DFT results

At the DFT (LDA) level, ordered Zr₀.₅Ti₀.₅Ni₂Si₆ (space group C2/m) (remark: doubtful: it includes the strain energy of another functional's geometry) shows a TiNi₂Si₆–ZrNi₂Si₆ mixing energy (Immm endmembers as reference) of 8.995 meV/atom.